Relaxed structures from a DFT study of an O vacancy near the interface of amorphous Al2O3 on bixbyite In2O3(001)

They can include metastable forms and reference structures, such as a clean host or a free molecule. Learned potentials proposed many of the starting structures, and made any amorphous part.

A periodic cell (Al44In48O137), relaxed in r2SCAN:
229
Lattice="10.1571 0 0 0 10.1571 0 0 0 26.5713" pbc="T T T"
O 6.649 4.174 0.038
O 3.699 9.576 0.249
In 2.891 2.938 1.031
In 0.076 4.903 0.959
In 2.506 7.943 0.98
In 0.273 0.136 1.147
In 5.251 5.524 1.116
In 5.229 0.561 1.194
In 7.788 2.736 1.192
In 7.652 7.823 1.156
O 1.153 6.429 2.041
O 6.259 9.134 2.11
O 4.209 4.123 2.235
O 3.922 6.879 2.228
O 9.16 1.417 2.289
O 1.387 3.711 2.432
O 3.6 1.415 2.462
O 8.739 4.234 2.474
O 6.721 6.388 2.458
O 9.058 8.81 2.464
O 1.662 9.209 2.48
O 6.393 1.779 2.612
In 2.617 5.308 3.276
In 7.756 0.199 3.371
In 0.413 7.817 3.61
In 5.459 7.8 3.615
In 4.856 2.731 3.746
In 9.982 2.814 3.674
In 2.63 0.234 3.977
In 7.731 5.288 4.016
O 3.962 8.771 4.732
O 1.316 1.811 4.798
O 6.397 3.729 4.817
O 1.671 6.423 4.826
O 9.053 6.871 4.778
O 6.728 9.231 4.847
O 8.694 1.328 4.937
O 3.591 4.2 4.887
O 9.169 4.104 5.247
O 6.268 6.49 5.202
O 1.212 9.188 5.213
O 4.049 1.383 5.254
In 0.106 0.558 6.214
In 7.74 2.75 6.231
In 2.647 2.764 6.224
In 5.182 4.95 6.221
In 0.115 5.65 6.205
In 2.626 7.838 6.188
In 7.709 7.828 6.194
In 5.186 10.01 6.197
O 6.288 1.406 7.181
O 1.225 4.106 7.203
O 4.054 6.488 7.178
O 9.142 9.164 7.175
O 8.691 6.408 7.544
O 3.607 9.25 7.533
O 1.686 1.332 7.569
O 6.761 4.176 7.555
O 1.302 6.87 7.624
O 6.373 8.79 7.619
O 9.078 1.782 7.67
O 3.993 3.712 7.663
In 7.721 0.207 8.396
In 2.645 5.293 8.424
In 4.832 7.829 8.739
In 9.914 7.831 8.75
In 0.472 2.746 8.764
In 5.542 2.746 8.772
In 2.647 0.203 9.094
In 7.747 5.285 9.089
O 6.388 6.861 9.838
O 6.767 1.319 9.94
O 3.991 1.766 9.925
O 9.096 3.708 9.883
O 1.304 8.789 9.883
O 8.69 9.25 9.94
O 1.694 4.165 9.986
O 3.611 6.416 9.959
O 6.353 4.097 10.308
O 9.175 6.47 10.329
O 4.062 9.185 10.309
O 1.228 1.396 10.353
In 5.179 0.556 11.314
In 2.659 2.71 11.342
In 7.776 2.741 11.279
In 0.123 4.913 11.31
In 5.233 5.64 11.279
In 2.663 7.85 11.296
In 7.704 7.818 11.28
In 0.096 10.023 11.299
O 4.123 4.063 12.165
O 6.26 9.156 12.237
O 1.226 6.452 12.346
O 9.17 1.395 12.388
O 6.413 1.835 12.621
O 6.793 6.384 12.623
O 9.077 8.784 12.647
O 8.758 4.137 12.666
O 4.013 6.902 12.689
O 1.663 9.219 12.657
O 3.605 1.331 12.849
O 1.355 3.67 12.77
In 7.658 0.146 13.43
In 2.729 5.289 13.391
In 4.927 2.767 13.831
In 0.387 7.764 13.797
In 9.996 2.742 13.942
In 5.505 7.751 13.941
In 7.882 5.322 14.175
In 2.542 0.087 14.278
O 3.873 4.29 14.82
O 8.938 6.98 14.905
O 6.977 8.957 14.882
O 4.144 9.077 15.005
O 1.073 1.434 15.134
O 6.738 3.581 15.063
O 8.688 1.115 15.201
O 5.805 1.268 15.17
O 2.132 6.28 15.248
O 6.119 6.149 15.29
O 9.371 4.153 15.402
O 1.1 8.923 15.435
Al 7.266 2.013 15.768
Al 7.995 8.073 15.946
Al 4.771 0.189 16.067
Al 10.139 0.18 16.123
O 3.356 1.204 16.348
Al 6.035 4.709 16.261
Al 3.107 4.937 16.291
O 1.654 3.886 16.475
Al 1.726 7.31 16.661
Al 1.905 2.102 16.793
Al 0.095 4.754 16.797
O 9.127 9.051 16.935
O 4.655 4.056 17.161
O 0.191 6.489 17.261
O 7.5 4.828 17.39
O 7.058 7.586 17.357
O 7.337 2.078 17.525
O 5.669 9.939 17.497
O 0.606 1.089 17.586
O 3.059 6.194 17.586
O 1.458 8.529 17.976
Al 9.859 8.093 18.338
O 9.832 3.941 18.442
Al 7.471 6.26 18.393
Al 8.058 3.436 18.45
Al 5.888 8.404 18.46
O 2.417 2.787 18.567
Al 4.156 3.159 18.593
Al 6.556 0.836 18.674
O 4.215 8.147 18.934
O 5.941 6.414 19.229
Al 0.77 0.685 19.329
O 5.015 1.745 19.325
Al 3.839 6.329 19.272
Al 2.605 8.688 19.283
O 8.776 6.914 19.427
Al 1.134 3.546 19.564
O 6.851 9.395 19.558
O 9.773 9.476 19.635
O 2.467 0.217 19.747
O 6.936 3.894 19.716
O 4.202 4.484 19.742
O 7.761 1.442 19.946
O 2.202 7.13 20.033
O 0.327 2.148 20.315
Al 5.891 5.201 20.606
Al 8.253 9.848 20.639
Al 4.043 0.918 20.723
O 1.875 4.6 20.841
Al 6.635 2.533 20.918
O 4.405 6.231 21.215
Al 8.497 6.752 21.231
Al 1.545 6.284 21.412
O 3.175 2.27 21.55
Al 3.641 4.04 21.592
O 3.865 9.361 21.609
O 5.709 1.15 21.67
O 7.215 5.693 21.729
Al 9.456 2.223 21.808
O 5.491 3.844 21.802
O 7.929 8.363 21.76
O 9.988 6.023 21.891
O 9.12 0.502 22.065
O 7.928 3.02 22.068
Al 4.091 7.651 22.135
O 2.396 7.305 22.631
O 1.502 0.651 22.66
O 0.387 3.165 22.934
Al 2.961 9.915 23.019
Al 2.09 2.402 23.105
Al 6.927 4.219 23.079
Al 7.082 8.323 23.336
Al 5.822 1.135 23.424
O 3.002 4 23.369
Al 9.982 4.871 23.363
O 5.345 7.789 23.41
Al 0.024 10.133 23.407
O 4.176 0.76 23.865
O 0.111 8.462 23.896
O 6.981 10.008 24.004
O 6.203 2.693 24.132
O 8.417 4.679 24.11
O 5.983 5.243 24.285
O 1.05 5.711 24.283
O 7.958 7.268 24.406
Al 1.786 7.544 24.406
O 2.608 9.165 24.514
O 9.526 1.026 24.745
Al 5.044 6.654 24.793
O 1.996 1.753 24.881
Al 2.61 4.874 24.954
O 3.307 6.595 25.023
Al 7.997 0.345 25.422
Al 3.291 0.513 25.449
Al 7.496 5.675 25.355
Al 9.476 7.726 25.394
Al 5.389 3.346 25.562
Al 0.464 2.263 25.672
O 4.075 4.457 26.034
O 1.019 7.669 26.091
O 1.574 3.908 26.162
O 6.073 6.878 26.247
O 4.348 1.919 26.289
O 8.647 9.08 26.269
O 9.397 3.173 26.517
O 8.812 6.302 26.536
O 6.992 1.147 26.563

A periodic cell (Al44In48O137, charge +2), relaxed in r2SCAN:
229
Lattice="10.1571 0 0 0 10.1571 0 0 0 26.5713" pbc="T T T"
O 8.793 6.298 0
O 9.397 3.25 0.093
O 6.289 3.882 0.197
O 1.905 4.538 0.218
O 3.981 9.375 0.337
In 2.628 7.751 0.992
In 7.543 7.701 1.139
In 7.74 2.628 1.219
In 2.733 2.9 1.231
In 0.04 4.905 1.185
In 0.013 9.66 1.163
In 5.33 5.424 1.289
In 5.239 0.515 1.384
O 9.253 1.166 2.086
O 1.159 6.433 2.162
O 6.289 9.044 2.178
O 4.164 4.041 2.266
O 3.972 6.776 2.329
O 1.675 9.194 2.382
O 3.575 1.356 2.492
O 8.668 4.072 2.546
O 6.764 6.3 2.54
O 8.99 8.556 2.532
O 1.311 3.632 2.642
O 6.438 1.687 2.705
In 7.783 0.063 3.409
In 2.621 5.249 3.375
In 9.937 2.651 3.723
In 0.442 7.721 3.724
In 5.486 7.724 3.723
In 4.864 2.681 3.824
In 2.609 0.151 4.007
In 7.754 5.203 4.12
O 3.947 8.713 4.741
O 1.317 1.7 4.832
O 9.065 6.78 4.841
O 8.714 1.25 4.878
O 6.403 3.662 4.854
O 3.611 4.126 4.924
O 1.691 6.344 4.908
O 6.738 9.155 4.896
O 1.208 9.102 5.204
O 4.048 1.31 5.258
O 9.182 4.006 5.289
O 6.283 6.415 5.258
In 5.185 9.958 6.242
In 0.123 0.481 6.261
In 2.648 2.689 6.266
In 7.744 2.683 6.273
In 5.189 4.886 6.29
In 0.116 5.562 6.28
In 2.639 7.773 6.252
In 7.717 7.755 6.267
O 6.298 1.354 7.185
O 1.242 4.031 7.223
O 4.067 6.436 7.205
O 9.153 9.101 7.185
O 3.608 9.203 7.544
O 1.689 1.26 7.585
O 6.774 4.12 7.576
O 8.7 6.344 7.578
O 6.374 8.745 7.644
O 9.089 1.711 7.654
O 3.998 3.649 7.681
O 1.306 6.807 7.66
In 7.722 0.154 8.429
In 2.657 5.236 8.463
In 0.472 2.689 8.792
In 5.546 2.698 8.808
In 4.838 7.785 8.78
In 9.928 7.779 8.793
In 2.656 0.161 9.128
In 7.745 5.239 9.127
O 6.399 6.823 9.845
O 3.991 1.725 9.932
O 9.093 3.659 9.873
O 1.312 8.756 9.891
O 8.704 9.21 9.946
O 6.769 1.278 9.95
O 1.692 4.117 9.99
O 3.615 6.378 9.972
O 6.348 4.058 10.319
O 9.175 6.432 10.344
O 4.073 9.149 10.32
O 1.233 1.359 10.361
In 5.176 0.529 11.341
In 7.772 2.708 11.294
In 0.125 4.878 11.311
In 5.238 5.607 11.297
In 2.666 7.821 11.31
In 7.708 7.794 11.294
In 0.103 9.997 11.32
In 2.664 2.675 11.358
O 4.125 4.03 12.161
O 6.267 9.133 12.244
O 1.221 6.432 12.331
O 9.164 1.372 12.378
O 6.41 1.814 12.642
O 8.746 4.119 12.644
O 6.793 6.367 12.611
O 4.02 6.881 12.685
O 9.078 8.769 12.653
O 1.671 9.193 12.661
O 3.622 1.303 12.843
O 1.348 3.651 12.754
In 7.66 0.136 13.439
In 2.724 5.271 13.363
In 0.39 7.739 13.792
In 4.919 2.746 13.857
In 9.984 2.732 13.918
In 5.506 7.758 13.932
In 7.88 5.327 14.145
In 2.572 0.062 14.273
O 3.837 4.279 14.797
O 8.921 6.991 14.89
O 6.965 8.98 14.904
O 4.155 9.041 15.022
O 1.081 1.419 15.058
O 6.724 3.597 15.074
O 8.692 1.14 15.197
O 5.818 1.259 15.209
O 2.125 6.297 15.219
O 9.344 4.175 15.348
O 6.128 6.191 15.265
O 1.114 8.905 15.433
Al 7.27 2.031 15.769
Al 7.99 8.082 15.952
Al 4.796 0.147 16.085
Al 10.142 0.182 16.069
Al 6.035 4.77 16.233
O 3.369 1.186 16.26
Al 3.067 4.963 16.254
O 1.623 3.893 16.418
Al 1.702 7.362 16.61
Al 1.933 2.105 16.686
Al 0.084 4.811 16.704
O 9.146 9.068 16.919
O 4.644 4.132 17.099
O 0.159 6.542 17.201
O 7.452 4.904 17.396
O 7.065 7.623 17.384
O 0.648 1.093 17.491
O 7.331 2.092 17.544
O 2.893 6.172 17.599
O 5.586 9.924 17.601
O 1.504 8.553 17.987
O 9.784 3.98 18.314
Al 9.909 8.108 18.322
Al 8.025 3.512 18.387
Al 7.593 6.334 18.411
O 2.487 2.789 18.46
Al 4.192 3.239 18.519
Al 5.891 8.336 18.587
Al 6.57 0.839 18.676
O 4.19 8.006 19
Al 0.791 0.679 19.201
Al 1.114 3.581 19.322
Al 3.406 6.256 19.337
Al 2.637 8.738 19.307
O 5.075 1.888 19.372
O 8.933 6.926 19.442
O 6.266 6.64 19.485
O 4.326 4.605 19.632
O 6.867 9.456 19.597
O 9.788 9.505 19.588
O 2.506 0.29 19.722
O 6.983 3.941 19.741
O 7.806 1.501 20.021
O 0.335 2.151 20.087
O 2.117 7.337 20.232
O 1.928 4.858 20.266
Al 5.944 5.313 20.602
Al 8.304 9.777 20.634
Al 3.928 1.047 20.716
Al 6.441 2.565 20.833
O 4.256 6.259 21.243
Al 8.568 6.733 21.222
Al 9.144 2.231 21.339
Al 3.619 4.293 21.377
O 3.069 2.498 21.526
O 5.544 1.197 21.645
Al 1.664 6.237 21.562
O 5.402 3.944 21.782
O 7.328 5.62 21.802
O 7.922 8.323 21.772
O 3.704 9.517 21.759
O 9.191 0.537 21.968
O 10.078 6.151 21.986
O 7.668 2.833 22.129
Al 3.991 7.748 22.189
O 0.025 3.415 22.251
Al 1.68 2.922 22.713
O 2.378 4.727 22.702
O 2.382 7.412 22.834
Al 6.871 4.156 23.023
Al 2.92 0.1 23.148
O 1.474 1.108 23.076
Al 5.894 1.163 23.347
Al 10.134 4.963 23.339
Al 6.999 8.204 23.312
Al 10.092 0.225 23.433
O 5.256 7.647 23.479
O 6.937 9.936 23.947
O 4.301 0.817 24.002
O 0.126 8.744 24.012
O 6.186 2.677 24.18
O 6.217 5.266 24.238
O 8.632 4.431 24.271
O 1.073 3.557 24.441
O 8.039 7.245 24.368
Al 1.772 7.815 24.497
O 0.725 6.163 24.601
O 9.239 1.245 24.711
O 2.566 9.435 24.652
Al 4.849 6.289 24.842
Al 9.591 3.001 24.991
O 4.012 4.541 25.133
Al 2.237 5.025 25.125
Al 7.554 5.756 25.285
Al 9.535 7.672 25.339
Al 7.842 0.29 25.409
O 3.123 6.806 25.396
Al 5.175 3.24 25.508
Al 3.701 0.273 25.575
O 4.014 1.942 26.308
O 6.034 6.665 26.265
O 8.577 9.067 26.271
O 0.897 8.171 26.363
O 6.825 1.073 26.562

A periodic cell (Al44In48O137, charge +1, net moment 1 μB), relaxed in r2SCAN:
229
Lattice="10.1571 0 0 0 10.1571 0 0 0 26.5713" pbc="T T T"
O 6.981 1.144 0.002
O 6.656 4.196 0.038
O 3.676 9.603 0.261
In 2.895 2.992 0.965
In 0.071 4.891 0.963
In 2.529 7.936 0.996
In 5.246 5.524 1.14
In 5.208 0.582 1.205
In 7.794 2.73 1.169
In 7.594 7.801 1.161
In 0.072 10.042 1.181
O 1.151 6.421 2.044
O 6.235 9.137 2.111
O 9.179 1.37 2.221
O 4.197 4.125 2.236
O 3.92 6.88 2.237
O 3.568 1.438 2.431
O 1.381 3.69 2.372
O 1.618 9.213 2.448
O 8.736 4.202 2.462
O 6.711 6.372 2.472
O 9.006 8.749 2.493
O 6.393 1.789 2.608
In 2.605 5.29 3.284
In 7.716 0.205 3.382
In 0.412 7.785 3.641
In 5.45 7.797 3.642
In 4.839 2.734 3.747
In 9.981 2.788 3.654
In 2.614 0.244 3.958
In 7.728 5.271 4.027
O 3.937 8.777 4.717
O 1.31 1.81 4.785
O 6.387 3.725 4.813
O 1.665 6.409 4.83
O 9.04 6.856 4.784
O 8.696 1.335 4.896
O 3.579 4.192 4.885
O 6.712 9.227 4.852
O 4.038 1.379 5.236
O 9.173 4.092 5.229
O 6.261 6.484 5.205
O 1.2 9.184 5.189
In 0.099 0.554 6.212
In 7.734 2.749 6.229
In 2.639 2.759 6.233
In 5.174 4.947 6.232
In 0.103 5.636 6.222
In 2.617 7.839 6.195
In 7.699 7.821 6.21
In 5.168 10.014 6.207
O 6.283 1.407 7.173
O 1.219 4.1 7.207
O 4.045 6.489 7.178
O 9.134 9.163 7.167
O 8.684 6.404 7.548
O 3.596 9.251 7.531
O 1.676 1.325 7.562
O 9.073 1.781 7.65
O 6.759 4.176 7.553
O 1.292 6.87 7.621
O 6.361 8.792 7.618
O 3.988 3.71 7.661
In 7.713 0.208 8.4
In 2.639 5.293 8.434
In 4.825 7.83 8.749
In 0.463 2.744 8.77
In 5.537 2.748 8.78
In 9.908 7.832 8.759
In 2.639 0.206 9.102
In 7.739 5.285 9.1
O 6.383 6.865 9.842
O 6.763 1.323 9.94
O 3.983 1.77 9.929
O 9.089 3.706 9.886
O 1.298 8.791 9.888
O 8.685 9.253 9.939
O 1.685 4.165 9.989
O 3.604 6.419 9.963
O 6.345 4.101 10.312
O 9.169 6.471 10.332
O 4.056 9.189 10.311
O 1.22 1.399 10.352
In 5.172 0.561 11.321
In 7.771 2.746 11.29
In 0.118 4.917 11.319
In 5.229 5.647 11.29
In 7.697 7.823 11.288
In 2.656 7.855 11.305
In 0.088 10.029 11.307
In 2.652 2.714 11.35
O 4.115 4.071 12.173
O 6.254 9.164 12.245
O 9.167 1.402 12.4
O 1.219 6.459 12.353
O 6.406 1.841 12.625
O 6.788 6.391 12.632
O 8.755 4.144 12.678
O 4.008 6.913 12.698
O 9.069 8.79 12.652
O 1.654 9.226 12.667
O 1.35 3.675 12.781
O 3.598 1.341 12.859
In 7.653 0.156 13.44
In 2.723 5.298 13.399
In 4.923 2.781 13.835
In 0.379 7.771 13.806
In 9.992 2.751 13.958
In 5.497 7.767 13.951
In 7.882 5.335 14.185
In 2.532 0.097 14.285
O 3.882 4.314 14.831
O 8.934 6.993 14.924
O 6.969 8.973 14.894
O 4.136 9.103 15.022
O 6.738 3.6 15.072
O 8.686 1.129 15.217
O 5.801 1.292 15.181
O 1.074 1.442 15.163
O 6.122 6.173 15.303
O 2.116 6.288 15.257
O 9.373 4.164 15.423
O 1.093 8.929 15.455
Al 7.265 2.033 15.779
Al 7.983 8.084 15.959
Al 4.763 0.22 16.079
Al 10.132 0.195 16.147
Al 6.024 4.726 16.262
Al 3.103 4.958 16.296
O 3.359 1.236 16.396
O 1.659 3.902 16.503
Al 1.716 7.338 16.658
Al 1.897 2.116 16.816
Al 0.101 4.775 16.811
O 9.116 9.064 16.955
O 4.649 4.077 17.178
O 0.192 6.508 17.283
O 7.488 4.851 17.405
O 7.037 7.606 17.374
O 7.341 2.104 17.54
O 5.673 9.976 17.505
O 0.596 1.109 17.621
O 3.068 6.223 17.586
O 1.456 8.546 17.993
Al 9.857 8.111 18.348
Al 7.447 6.281 18.406
Al 8.062 3.467 18.455
O 9.836 3.959 18.47
Al 5.886 8.453 18.458
O 2.404 2.801 18.608
Al 4.145 3.167 18.597
Al 6.562 0.867 18.684
O 4.225 8.168 18.954
O 5.017 1.763 19.336
Al 3.86 6.339 19.252
O 5.921 6.416 19.261
Al 2.609 8.704 19.287
Al 0.774 0.714 19.366
O 8.759 6.934 19.439
Al 1.129 3.572 19.596
O 6.851 9.421 19.571
O 6.959 3.913 19.744
O 9.779 9.496 19.664
O 2.468 0.227 19.787
O 4.196 4.492 19.756
O 7.774 1.457 19.964
O 2.231 7.137 20.047
O 0.35 2.183 20.402
Al 5.896 5.201 20.623
Al 8.254 9.874 20.646
Al 4.061 0.944 20.729
Al 6.675 2.55 20.941
O 1.858 4.611 20.908
Al 8.487 6.776 21.231
O 4.39 6.185 21.285
Al 1.553 6.317 21.425
O 3.198 2.297 21.573
Al 3.654 4.082 21.598
O 3.903 9.376 21.62
O 5.73 1.17 21.683
O 5.515 3.846 21.822
O 7.212 5.718 21.76
O 7.931 8.385 21.775
Al 9.495 2.232 21.896
O 9.985 6.047 21.899
O 9.124 0.515 22.096
O 7.979 3.058 22.097
Al 4.102 7.656 22.127
O 2.395 7.373 22.637
O 1.51 0.677 22.708
Al 2.955 9.893 23.005
Al 6.933 4.248 23.084
Al 2.231 2.365 23.181
O 0.387 3.134 23.225
Al 7.073 8.343 23.338
Al 5.792 1.163 23.43
O 3.033 4.008 23.409
Al 9.977 4.948 23.384
O 5.343 7.803 23.418
Al 0.025 10.133 23.422
O 4.099 0.863 23.831
O 0.113 8.471 23.916
O 6.937 10.021 24.023
O 6.22 2.706 24.143
O 8.421 4.716 24.136
O 5.969 5.246 24.313
O 1.058 5.789 24.272
O 7.943 7.3 24.434
Al 1.789 7.587 24.421
O 2.635 9.186 24.527
O 9.506 1.026 24.749
Al 5.048 6.683 24.801
O 1.958 1.746 24.988
Al 2.617 4.929 24.95
O 3.312 6.632 25.044
Al 0.36 2.52 25.305
Al 7.973 0.362 25.416
Al 7.484 5.686 25.383
Al 9.471 7.728 25.404
Al 3.281 0.531 25.456
Al 5.391 3.391 25.547
O 1.539 3.986 26.086
O 4.059 4.475 26.059
O 1.011 7.738 26.119
O 4.356 1.941 26.27
O 6.068 6.89 26.265
O 8.655 9.104 26.297
O 9.407 3.156 26.482
O 8.813 6.316 26.546

A periodic cell (Al44In48O137), relaxed in r2SCAN:
229
Lattice="10.1571 0 0 0 10.1571 0 0 0 26.5713" pbc="T T T"
O 8.81 6.301 0.01
O 9.445 3.232 0.111
O 6.514 3.954 0.164
O 1.942 4.577 0.167
O 3.905 9.31 0.373
In 2.491 7.776 1.041
In 0.554 0.337 1.075
In 2.619 2.805 1.119
In 0.086 4.947 1.105
In 5.269 5.416 1.184
In 7.673 7.762 1.212
In 7.792 2.675 1.28
In 5.218 0.513 1.358
O 4.137 3.997 2.171
O 1.119 6.451 2.189
O 6.28 9.067 2.163
O 9.211 1.322 2.255
O 3.932 6.771 2.303
O 3.588 1.343 2.532
O 6.715 6.318 2.501
O 1.671 9.194 2.477
O 1.322 3.659 2.642
O 8.71 4.178 2.555
O 8.999 8.68 2.578
O 6.425 1.703 2.699
In 2.61 5.253 3.311
In 7.811 0.1 3.398
In 5.465 7.74 3.654
In 0.408 7.817 3.676
In 4.844 2.704 3.76
In 9.938 2.739 3.754
In 2.629 0.167 4.032
In 7.737 5.256 4.08
O 6.39 3.687 4.842
O 9.064 6.818 4.848
O 3.971 8.723 4.764
O 1.314 1.739 4.855
O 3.611 4.159 4.902
O 1.692 6.374 4.893
O 6.733 9.188 4.893
O 8.7 1.281 4.951
O 6.273 6.452 5.247
O 4.057 1.348 5.287
O 9.157 4.056 5.32
O 1.219 9.137 5.261
In 2.654 2.725 6.241
In 5.185 4.909 6.246
In 0.128 5.611 6.241
In 2.641 7.785 6.222
In 7.716 7.792 6.231
In 5.196 9.976 6.217
In 0.118 0.519 6.257
In 7.731 2.708 6.258
O 6.293 1.374 7.207
O 1.243 4.069 7.227
O 4.073 6.451 7.212
O 9.15 9.133 7.203
O 1.694 1.302 7.603
O 6.765 4.147 7.581
O 8.704 6.383 7.583
O 3.616 9.216 7.554
O 9.083 1.749 7.692
O 3.996 3.677 7.683
O 1.316 6.832 7.673
O 6.385 8.766 7.653
In 7.727 0.179 8.417
In 2.661 5.262 8.445
In 0.481 2.722 8.779
In 5.551 2.725 8.788
In 4.843 7.805 8.758
In 9.928 7.807 8.772
In 2.664 0.183 9.111
In 7.753 5.266 9.106
O 4.003 1.753 9.941
O 9.111 3.698 9.888
O 6.402 6.846 9.853
O 1.315 8.778 9.897
O 6.781 1.304 9.956
O 1.706 4.146 10.005
O 3.623 6.395 9.98
O 8.706 9.237 9.959
O 6.36 4.082 10.326
O 4.078 9.171 10.325
O 1.245 1.386 10.374
O 9.186 6.459 10.355
In 5.192 0.549 11.321
In 7.79 2.733 11.28
In 0.142 4.907 11.313
In 5.249 5.633 11.289
In 2.675 7.839 11.3
In 7.721 7.812 11.287
In 0.112 10.015 11.307
In 2.672 2.702 11.352
O 4.136 4.057 12.179
O 6.276 9.153 12.239
O 9.184 1.396 12.383
O 1.242 6.449 12.351
O 6.429 1.835 12.626
O 6.809 6.383 12.623
O 8.773 4.136 12.662
O 4.029 6.904 12.694
O 9.092 8.787 12.66
O 1.683 9.214 12.66
O 1.38 3.677 12.784
O 3.631 1.334 12.855
In 7.675 0.159 13.42
In 2.749 5.293 13.395
In 4.945 2.778 13.829
In 0.407 7.763 13.796
In 10.005 2.751 13.928
In 5.519 7.769 13.929
In 7.903 5.335 14.163
In 2.568 0.092 14.268
O 3.947 4.352 14.833
O 8.95 6.994 14.904
O 6.981 8.992 14.876
O 4.166 9.083 15.014
O 1.092 1.446 15.091
O 6.756 3.601 15.052
O 8.706 1.139 15.193
O 5.829 1.295 15.174
O 2.145 6.301 15.24
O 6.149 6.193 15.272
O 9.386 4.178 15.382
O 1.129 8.932 15.426
Al 7.29 2.038 15.766
Al 7.996 8.094 15.925
Al 4.795 0.21 16.054
Al 10.156 0.192 16.081
Al 6.007 4.74 16.206
O 3.373 1.222 16.297
Al 3.128 4.981 16.292
O 1.679 3.918 16.443
Al 1.762 7.362 16.639
Al 1.932 2.124 16.746
Al 0.124 4.801 16.752
O 9.142 9.066 16.902
O 4.667 4.085 17.157
O 0.231 6.529 17.241
O 7.036 7.641 17.333
O 7.469 4.883 17.351
O 0.635 1.099 17.521
O 7.378 2.104 17.533
O 5.674 10.009 17.51
O 3.096 6.256 17.574
O 1.475 8.584 17.958
Al 9.877 8.099 18.299
Al 8.046 3.524 18.395
O 9.82 3.988 18.373
Al 7.447 6.31 18.355
Al 5.896 8.46 18.45
O 2.451 2.797 18.513
Al 4.175 3.207 18.587
Al 6.599 0.874 18.678
O 4.233 8.217 18.932
Al 0.77 0.662 19.24
O 5.956 6.465 19.239
Al 3.86 6.398 19.285
Al 2.618 8.729 19.267
O 5.068 1.827 19.38
O 8.77 6.945 19.372
Al 1.123 3.561 19.465
O 6.879 9.433 19.541
O 9.771 9.469 19.599
O 2.467 0.251 19.745
O 6.937 3.907 19.698
O 4.225 4.545 19.721
O 7.785 1.459 20.015
O 2.222 7.203 20.026
O 0.305 2.127 20.14
O 1.846 4.683 20.642
Al 5.913 5.254 20.624
Al 8.267 9.807 20.645
Al 3.96 0.954 20.755
Al 6.483 2.53 20.857
O 4.404 6.33 21.191
Al 8.493 6.79 21.168
Al 1.578 6.321 21.378
Al 9.255 2.223 21.481
O 3.087 2.344 21.519
Al 3.601 4.126 21.488
O 5.603 1.143 21.676
O 7.302 5.652 21.7
O 3.746 9.441 21.741
O 5.439 3.874 21.787
O 10.009 6.164 21.837
O 7.874 8.353 21.765
O 9.172 0.514 21.99
O 7.759 2.903 22.074
Al 4.038 7.685 22.24
O 0.158 3.366 22.433
O 2.341 7.324 22.665
Al 1.821 2.769 22.943
O 1.463 0.936 23.013
Al 6.861 4.046 23.089
O 2.82 4.323 23.09
Al 2.894 10.104 23.136
Al 9.964 4.998 23.223
Al 5.813 1.069 23.408
Al 7.017 8.175 23.366
Al 10.08 0.136 23.458
O 5.3 7.624 23.491
O 4.191 0.788 24.013
O 0.101 8.646 23.972
O 6.908 9.901 24
O 6.194 2.607 24.165
O 6.269 5.249 24.185
O 8.652 4.344 24.28
O 0.877 5.828 24.336
O 8.086 7.173 24.355
Al 1.775 7.559 24.455
O 2.617 9.211 24.588
O 9.231 1.206 24.682
O 1.322 3.098 24.668
Al 4.911 6.199 24.853
Al 9.748 2.918 25.031
Al 2.404 4.795 24.983
O 3.199 6.59 25.091
Al 7.852 0.295 25.449
Al 7.553 5.705 25.352
Al 9.497 7.769 25.416
O 4.223 4.446 25.485
Al 3.574 0.188 25.602
Al 5.341 3.092 25.656
O 6.069 6.657 26.231
O 0.997 7.781 26.152
O 8.568 9.075 26.272
O 4.154 1.812 26.366
O 6.836 1.157 26.551
